Task: estimate the DFT (r2SCAN) result for interstitial hydrogen near the interface between amorphous HfO$_2$ and the underlying amorphous In$_2$O$_3$ (3.2 Å from interface 1 in a-In$_2$O$_3$, bonded to 1 O for q = +1 and to 1 In for q = -1) (remark: one site in one model; one charge is only metastable; not converged with the cell's size; the same calculation in HSE06 missed its lab check).
Answer: transition level above valence band of amorphous In2O3 (+1/-1) 2.81 eV